DFT results

| Crystal | Space group | Method | Incompressibility [GPa] | experiment |
|---|---|---|---|---|
| B2 TiNi | Pm-3m | PET-OMat-S (machine-learned potential) | 154 | bulk modulus 140 GPa (B2) |
| Ti3C2Ta | P63/mmc | PET-OMat-S (machine-learned potential) | 170 | - |